Computed values

Calculations on the O/Ru(0001) system after a total O2 exposure of 30 L at T = 400 K with r2SCAN (VASP, hop ceiling: 20) yield an adsorption energy of the last O atoms of -2.40 eV and a mean O adsorption energy of -2.75 eV.
Calculations on oxygen on Rh(111), after 30 L of O2 at 300 K with r2SCAN (VASP, hop ceiling: 10) yield an adsorption energy of the last O atoms of -1.96 eV and a mean O adsorption energy of -2.03 eV.
With the mean of r2SCAN and BEEF-vdW, we obtain for chemisorbed O on 1 ML Ru/Pt(111) after dosing 24 L of O2 at 350 K an adsorption energy of the last O atoms of -2.27 eV and a mean O adsorption energy of -2.67 eV.